First-principles data

Within r²SCAN, an O atom (bonded to 3 Ga; 3.29 Å from the defect) (the lower in shift of 2 such) at interstitial H (charge -1; as a hydroxyl; nearest metals Ga at 2.2 Å, Ga at 2.7 Å, Ga at 3.0 Å, Ga at 3.2 Å and Ga at 3.3 Å) in amorphous Ga2O3 (remark: not checked against measurements; a learned potential made the glass; metals trap two of the electrons, and in HSE06 such forms are almost never as stable as charge +1; includes a lasting rearrangement of the glass; without the cell's charged background, about 0.2 eV higher per unit of positive charge; with the core hole its sign may differ) is found to have an initial-state O 1s core-level binding energy shift relative to the O average in the defect-free film of -0.11 eV and a change in the atom's initial-state O 1s binding energy on introducing the defect of 0.02 eV. The band of the bend of NH bonded to two Si (mixed with the antisymmetric Si-N stretch of NH bonded to two Si; the higher in wavenumber of 2 such; 9 modes per cell) on β-phase Si3N4 (0001) surface with areal densities of 6.0 OH/nm² and 6.0 NH/nm² (simulation cell of 1.5 nm²) was studied in r2SCAN+rVV10 (remark: such values missed their lab check in r2SCAN+rVV10), where its ω_harm (intensity-weighted mean) equals 1193 cm⁻¹ and its harmonic band position after H → D exchange equals 1033 cm⁻¹. Within HISS, model 2 of the a-SiO2/a-InGaZnO4 interface with a nearby oxygen vacancy (depth in a-InGaZnO4 = 1.2 Å, relative to interface 1) (remark: one site in one model; a metastable level in HSE06; the glass itself may hold the carrier; the same calculation in HSE06 missed its lab check) is found to have a thermodynamic transition level ε(+1/0) relative to the valence band maximum of amorphous InGaZnO4 of 2.67 eV. The reaction Si-O + NH3 → Si-NH2 + H-O of one molecule with one Si-O bond in organosilicate glass (SiCOH) with one methyl group to three Si (modelled as Si30C10O55H30) (at one 1.61 Å bond picked as typical, with the attacked Si bonded to 4 O, and the leaving O to 2 Si at an angle of 132° to the bond, before the molecule comes) was studied in r2SCAN+rVV10 (remark: the glass is a bond-switching model), where its q_Bader(attacked Si) equals 3.27 e and its leaving O Bader charge equals -1.63 e. Within r2SCAN+rVV10, layered hexagonal (held flat) GaN with Be on 16.7% of the cation sites and Sn on 16.7% of the cation sites (stress-free, one quasi-random Ga32Be8Sn8N48 cell) is found to have an effective CN of N of 3.2 and an average first-shell bond length of N of 1.895 Å. Within r2SCAN+rVV10//rev-vdW-DF2, the reaction SiClI* → SiI* + Cl* on Si-terminated ZrSi2(021) (axes c < a < b) (remark: not checked against measurements) is found to have a Δ_rE for separately adsorbed species of -0.94 eV. A H-on-O substitution in bixbyite indium(III) oxide (best-case growth conditions for incorporation, μ_H = -0.71 eV and μ_O = -3.07 eV with the elemental standard states as zero) was studied in r2SCAN with HSE06 band edges + a hydrogenic model with r2SCAN's band mass (remark: not checked against measurements), where its energy of formation for net charge 0 with the electron chemical potential at the VBM equals 1.12 eV. Ta 3-atom cluster supported on TiN(111) with a complete O layer occupying the next layer of N sites (lowest total energy among the structures sampled, no cluster-surface reaction) was studied in RPBE (remark: the same calculation in r2SCAN+rVV10 missed its lab check; rests on an intact structure that is metastable against reacting with the surface; an idealized termination), where its E_b/n relative to isolated adatoms (positive = attractive) equals -0.37 eV, its E_detach (one atom to an isolated adatom) equals 0.78 eV, its energy per metal atom referenced to the bulk phase of the metal equals 2.56 eV and its binding energy per atom relative to free atoms (positive = bound) equals 4.91 eV. gaseous Rh(OMe)2⁻ (triplet, rearranged, anion of: dimethoxorhodium) was studied in B2GP-PLYP-D3(BJ)//ωB97X-D3(BJ), where its singlet energy relative to the triplet (without ZPE) equals 0.36 eV. Within PBEsol + spin-orbit coupling + Landauer transport, the bcc Mo(110) / P63/mmc Al3Ir(11-20) junction (listed from the bottom up, matched at 9:1 surface cells, strained by up to 2.8%, close-packed rows parallel) (remark: the same calculation in r2SCAN missed its lab check on sharp joins of pure metals; an idealized interface) is found to have an AR of 4.99 fΩ m², a mean probability of electron backscattering into the lower Mo for incidence from that side of 88.6 %, a ⟨R⟩ from the top Al3Ir side of 53.5 % and a Landauer conductance per unit area of 0.1422 ×10¹⁵ S/m². Within r2SCAN + T-matrix and Boltzmann transport, a Mg-on-Hf substitution in m-hafnia (q = -2, defect density 1×10²⁰ cm⁻³, without phonon-carrier scattering, orientational average) (remark: this method missed its lab check on dopants that give free carriers; the defect's scattering is probably a little low; the host's anharmonic force constants fit less well than usual) is found to have a lattice thermal conductivity (LTC) at T = 200 K of 16.1 W/mK, a lattice thermal conductivity (LTC) at T = 400 K of 8.37 W/mK and a lattice thermal conductivity (LTC) at T = 600 K of 5.84 W/mK. Within a collision-limit estimate on PBE0-D3(BJ), the gas-phase reaction V(NtBu)(NMe2)3 → V(NtBu)(NMe2)2 + NMe2 (remark: not checked against measurements) is found to have an upper bound on log10(k∞/s⁻¹) at 200 °C of -9.0, an upper bound on log10(k∞/s⁻¹) at 300 °C of -3.8 and an upper bound on log10(k∞/s⁻¹) at 400 °C of -0.2. Within r2SCAN-D4//ωB97X-D3(BJ), the gas-phase dissociative ionization e⁻ + ZnCl(OMe) → ZnCl⁺ + OCH3 + 2 e⁻ (remark: not checked against measurements) is found to have a 0 K thermochemical limit for the reaction of 12.40 eV. Within one-shot HSE06 on r2SCAN+rVV10 orbitals and geometries, an unsupported 5-cation-layer Hf0.5Zr0.5O2 (101) slab cleaved from the tetragonal P42/nmc phase (cations ordered in alternating Hf and Zr planes, 4 H2O added to each face of the 45 Å² surface cell, Miller indices for a 3.6 × 3.6 × 5.2 Å cell) (remark: not checked against measurements; it may have no barrier to the lower form; sensitive to the arrangement of H; only metastable; the k-mesh can miss a band edge) is found to have an ionization potential (IP) at the face with the higher vacuum level of 6.59 eV, an ionization potential (IP) at the face with the lower vacuum level of 6.56 eV, an electron affinity of the surface with the higher vacuum level of 1.01 eV, a depth of the conduction band minimum below the lower of the two surface vacuum levels of 0.98 eV and a calculated E_g (counting any surface states) of 5.58 eV. Within LAK on r2SCAN geometries, an O atom (bonded to 2 In and 1 Ga; 3.83 Å from the defect) at interstitial H (charge +1; as a hydroxyl; nearest metals Ga at 2.3 Å, In at 2.6 Å, In at 2.8 Å, In at 3.0 Å and In at 3.0 Å) in amorphous indium gallium oxide with an atomic In:Ga ratio of 3:1 (remark: such values missed their lab check; a learned potential made the glass) is found to have a ¹⁷O quadrupole coupling C_Q (eQV_zz/h) of 4.84 MHz. Within transition-state theory on r2SCAN+rVV10, the reaction O-H* + SiMe3Cl → O-SiMe3* + HCl (SiMe3Cl = chlorotrimethylsilane) on methylated amorphous SiO2 (a model of SiOCH), with 2.8 Si-CH3 and 1.4 OH per nm² (1.45 nm² cell, gas at 10 Pa) (remark: not checked against measurements; one patch of a glass that a learned potential made; the slab may have a lower form) is found to have an Arrhenius activation energy for desorption of the gaseous product at 250 °C of 0.27 eV, a base-10 logarithm of the Arrhenius A factor for release of the gaseous product from the surface, in s⁻¹, at 250 °C of 14.9 and a log10 of the first-order rate constant for desorption of the gaseous product in s⁻¹ at 250 °C of 12.3.